compound  symmetry  theory  DOS near E_F (about ±0.4 eV) [states/eV per atom]
Ti3Ru2Cu  P4/mmm, tetragonal  DFT-r2SCAN  0.639